| formula | case | functional | remark | result |
|---|---|---|---|---|
| rhombohedral InGaZnO4 (R3m) with P substituting for 11.1% of the Zn (1.4×10²¹ dopants per cm³) | Ga and Zn on separate crystal planes, periodically arranged neutral dopants, cell fixed to the undoped r2SCAN one, site point group m, spin-orbit interaction omitted | TASK on r2SCAN geometries | not checked against measurements; the host is distorted throughout the cell; another form is close in energy, and other methods may prefer it; the valence band edge is ill-defined | calculated band center of the lowest impurity band in the band gap, measured from the valence band maximum 0.19 eV; calculated minimum energy of the lowest impurity band in the band gap, measured from the valence band maximum 0.14 eV; calculated top of the lowest impurity band in the band gap, measured from the valence band maximum 0.25 eV; filling of the lowest impurity band in the gap 100 %; share on P of the lowest impurity band in the gap 0.0 %; P-neighbor share of the lowest in-gap impurity band 28 % |
| Te-doped 4H-SiC (P6₃mc, 0.781% of C sites substituted, 3.8×10²⁰ cm⁻³) | supercell with periodic neutral dopants, hexagonal site, 4 nearest-neighbour Si, lattice vectors of the undoped host (r2SCAN), site symmetry m, scalar-relativistic (no SOC) | TASK on r2SCAN geometries | not checked against measurements; another form is close in energy, and other methods may prefer it | calculated band center of the lowest impurity band in the band gap, measured from the valence band maximum 0.12 eV; calculated minimum energy of the lowest impurity band in the band gap, measured from the valence band maximum -0.02 eV; calculated top of the lowest impurity band in the band gap, measured from the valence band maximum 0.31 eV; filling of the lowest impurity band in the gap 100 %; share on Te of the lowest impurity band in the gap 18 %; Te-neighbor share of the lowest in-gap impurity band 4 % |
| GaN (P63mc) at a doping level of 2.7×10²¹ cm⁻³ (6.25% substitution of N by As) | periodically repeated neutral dopants, lattice constants fixed at the undoped r2SCAN values, no SOC | HSE06 on r2SCAN geometries | not checked against measurements; the valence band edge is ill-defined | calculated band center of the lowest impurity band in the band gap, measured from the valence band maximum 0.24 eV; calculated minimum energy of the lowest impurity band in the band gap, measured from the valence band maximum -0.02 eV; calculated top of the lowest impurity band in the band gap, measured from the valence band maximum 1.31 eV; filling of the lowest impurity band in the gap 100 %; share on As of the lowest impurity band in the gap 27 %; As-neighbor share of the lowest in-gap impurity band 21 % |